| formula | symmetry | theory | harmonic average of the effective mass of holes over crystal directions [m0] |
|---|---|---|---|
| monoclinic Br2 Cl4 Cs2 Zr1 | C2/m | r2SCAN+SOC | 3.106 |